DFT results

Q: What does SCAN give for monoclinic MoO2 in P2_1/c, no. 14?
A: The net spin moment is 0.00 Bohr magnetons per atom.

Task: estimate the rev-vdW-DF2 result for L12 Zr3Al.
Answer: net spin moment 0.00 Bohr magnetons per atom

Q: What does r2SCAN+D4 give for CoTiO3 in R-3 (remark: in its own antiferromagnetic order)?
A: The net spin moment is 0.00 Bohr magnetons per atom.

Task: estimate the MS2 result for C15 HfMo2.
Answer: net spin moment 0.00 Bohr magnetons per atom